Computed values

Zn_Hf point defect close to the interface of amorphous HfO2 on amorphous In3GaZn2O8, 8-coordinated site (all O) in amorphous HfO2, 0.9 Å away from interface 2 by hybrid DFT (HSE06) (remark: one site in one model; a metastable level; the glass itself may hold the carrier; includes a wider rearrangement of the stack; involves a charge at which the stack's own anions bond to each other; this method missed its lab check) -> (+1/0) charge transition level above the VBM of amorphous In3GaZn2O8 0.82 eV, trap level (+1/0) below EC of a-In3GaZn2O8 1.45 eV, (+1/0) charge transition level above the VBM of amorphous HfO2 0.77 eV, trap level (+1/0) below EC of a-HfO2 4.78 eV
GaAl3P4 (No. 215), substitutional Sb on the Ga site, chemically ordered alloy by r2SCAN with HSE06 band edges -> transition level ε(+2/+1) measured from the VBM 1.09 eV, transition level ε(+2/+1) measured down from the CBM 1.22 eV, transition level ε(+1/0) measured from the VBM 1.56 eV, donor ionization energy (+1/0) 0.74 eV